At the r2SCAN level, Pd₃CoPtNi₇ [Pmm2] (in the unit cell of Fe₃CoPtNi₇) shows an electronic density of states near the Fermi level (within about 0.4 eV) of 1.042 states/eV per atom, a near-EF spin polarization of -72.64 % and a maximum local spin moment of 2.038 μB.

According to MACE-MPA-0 (machine-learned potential), USb₂O₆ [P3̄m1] has a formation energy of -2.15 eV atom⁻¹.

According to r2SCAN, In₅GeS₄ [I4/m] has an electronic density of states near the Fermi level (within about 0.2 eV) of 0.238 states/eV per atom.

According to HSE06, BaSrIr2Rh4In8 [P2/m] has an electronic density of states near the Fermi level (within about 0.4 eV) of 0.401 states/eV per atom.